We ran DFT (r2SCAN) on P1 Si2 Ti6 (0001) (P-62m) (terminated by Ti3Si2 over Ti3P and, on the other side, terminated by Ti3P over Ti3Si2) and found that its mean surface energy is 2.31 J/m² and its mean tensile surface stress averaged over directions is 1.3 N/m. When Ge1 Si1 Ti2 Zr2 (101) (P4mm) (terminated by a half-occupied layer of Zr over Ti and, on the other side, terminated by a half-occupied layer of Zr over Zr and Ti) is calculated with DFT (r2SCAN), the mean surface energy is 2.38 J/m² and the mean tensile surface stress averaged over directions is 1.0 N/m. We ran DFT (r2SCAN) on Ag1 Ti1 Zr2 (001) (P4/mmm) (terminated by Zr over Ti and, on the other side, terminated by Ag over Zr) and found that its mean surface energy is 1.36 J/m² and its mean tensile surface stress averaged over directions is 1.3 N/m. When As2 Ba2 Mn3 O2 (112) (I4/mmm) (terminated by 3 Mn over Ba and, on the other side, terminated by Ba over As) is calculated with DFT (r2SCAN), the mean surface energy is 1.19 J/m² and the mean tensile surface stress averaged over directions is 0.8 N/m. When Al8 Cr4 Y1 (101) (I4/mmm) (terminated by a half-occupied layer of Al over Al and Cr2Al2 and, on the other side, terminated by a half-occupied layer of Al over YCr2Al2) is calculated with DFT (r2SCAN), the mean surface energy is 1.63 J/m² and the mean tensile surface stress averaged over directions is 0.2 N/m. We ran DFT (r2SCAN) on Ge2 Mn1 Ru1 Y1 (101) (I-4m2) (terminated by a half-occupied layer of Y over Mn and, on the other side, terminated by a half-occupied layer of Y over Ru) and found that its mean surface energy is 1.83 J/m² and its mean tensile surface stress averaged over directions is -0.1 N/m. When the (010) surface of La8CoRuRh2 (P2/m) (ending in La2Co over La2Rh and, on the other side, ending in La2Rh over La2Ru) is calculated with DFT (r2SCAN), the mean surface energy is 0.94 J/m² and the mean tensile surface stress averaged over directions is 0.9 N/m. When La4 Ni2 Zn3 (100) (P2/m) (terminated by Zn over La and, on the other side, terminated by La over Zn) is calculated with DFT (r2SCAN), the mean surface energy is 0.86 J/m² and the mean tensile surface stress averaged over directions is 0.5 N/m. When Cu5 S7 Sn2 (20-1) (C2) (terminated by Cu over S and, on the other side, terminated by S over Cu and S) is calculated with DFT (r2SCAN), the mean surface energy is 0.49 J/m² and the mean tensile surface stress averaged over directions is -0.1 N/m. When Au1 Ga1 Zr1 (10-11) (P-6m2) (terminated by a half-occupied layer of Au over Ga and, on the other side, terminated by a half-occupied layer of Au over Zr) is calculated with DFT (r2SCAN), the mean surface energy is 1.78 J/m² and the mean tensile surface stress averaged over directions is 0.9 N/m. When the (001) surface of CuAuAl4 (P4/mmm) (ending in Au over 2 Al and, on the other side, ending in 2 Al over Cu) is calculated with DFT (r2SCAN), the mean surface energy is 1.61 J/m² and the mean tensile surface stress averaged over directions is 0.5 N/m. We ran DFT (r2SCAN) on Al1 B2 Ir5 Mg2 (210) (P4/mbm) (terminated by Mg over IrAl (out of Ir3Al) and Mg and, on the other side, terminated by Mg over 2 Ir (out of Ir3Al) and Mg) and found that its mean surface energy is 2.32 J/m² and its mean tensile surface stress averaged over directions is 2.3 N/m. When Hg3 Se1 Te2 (011) (Imm2) (terminated by a half-occupied layer of Hg over Te and, on the other side, terminated by a half-occupied layer of Hg over Se) is calculated with r²SCAN+rVV10, the mean surface energy is 0.43 J/m² and the mean tensile surface stress averaged over directions is 0.0 N/m. We ran DFT (r2SCAN) on Al1 Ir2 Ni2 Ti2 Zn1 (001) (P-4m2) (terminated by NiIr over TiAl and, on the other side, terminated by TiZn over NiIr) and found that its mean surface energy is 2.39 J/m² and its mean tensile surface stress averaged over directions is 2.4 N/m. When Mo1 Ru3 (10-11) (P-6m2) (terminated by Mo over Ru and, on the other side, terminated by Ru over Ru and Ru) is calculated with DFT (r2SCAN), the mean surface energy is 3.00 J/m² and the mean tensile surface stress averaged over directions is 3.7 N/m. We ran DFT (r2SCAN) on Heusler Rh2MnGe (100) (terminated by 2 Rh over MnGe and, on the other side, terminated by MnGe over 2 Rh) and found that its mean surface energy is 2.08 J/m² and its mean tensile surface stress averaged over directions is 3.8 N/m. When Al2 As2 Cs2 O7 (010) (Imm2) (terminated by Cs2O over AlO and, on the other side, terminated by AlO over As) is calculated with DFT (r2SCAN), the mean surface energy is 0.83 J/m², the filled surface states above valence top is 0.55 eV and the mean tensile surface stress averaged over directions is -0.1 N/m. We ran DFT (r2SCAN) on titanite-type CaAlSiO4F (110) (terminated by SiO over O and, on the other side, terminated by Ca over O) and found that its mean surface energy is 1.40 J/m², its filled surface states above valence top is 0.82 eV and its mean tensile surface stress averaged over directions is -1.6 N/m. When Fe3 Ga3 Mn2 (001) (Pmmm) (terminated by Mn over Ga and, on the other side, terminated by FeGa over Mn) is calculated with DFT (r2SCAN), the mean surface energy is 1.32 J/m² and the mean tensile surface stress averaged over directions is 3.3 N/m. When Al1 La3 O1 (111) (Pm-3m) (terminated by O over La3Al and, on the other side, terminated by La3Al over O) is calculated with r²SCAN+rVV10, the mean surface energy is 1.23 J/m² and the mean tensile surface stress averaged over directions is 0.5 N/m. When La3 Sn1 (110) (Pm-3m) (terminated by LaSn over 2 La and, on the other side, terminated by 2 La over LaSn) is calculated with DFT (r2SCAN), the mean surface energy is 0.95 J/m² and the mean tensile surface stress averaged over directions is 0.7 N/m. We ran DFT (r2SCAN) on Mo3 Nb4 Ru1 (001) (Pmmm) (terminated by NbRu over NbMo and, on the other side, terminated by NbMo over NbMo and NbMo) and found that its mean surface energy is 2.65 J/m² and its mean tensile surface stress averaged over directions is 2.9 N/m. When Al1 Pt2 Sr1 Ti1 (001) (I-4m2) (terminated by Sr over Pt and, on the other side, terminated by Pt over TiAl) is calculated with DFT (r2SCAN), the mean surface energy is 1.21 J/m² and the mean tensile surface stress averaged over directions is 0.6 N/m. When As2 Mg1 (110) (I4122) (terminated by a half-occupied layer of Mg over 2 As) is calculated with DFT (r2SCAN), the mean surface energy is 0.62 J/m² and the mean tensile surface stress averaged over directions is -0.4 N/m.